1. Gd2Mg2O5 [Pnnm, No. 58]: r²SCAN average volume per atom 13.6 Å^3/atom
2. NbO(SeO3)F [C2/c]: r2SCAN+rVV10 net magnetic moment μ 0.00 μ_B/atom
3. CsNa2YBi2 [P-3m1, No. 164]: r²SCAN net magnetic moment μ 0.00 μ_B/atom
4. MgIn2As2 [R-3m]: r2SCAN+rVV10 K0 57 GPa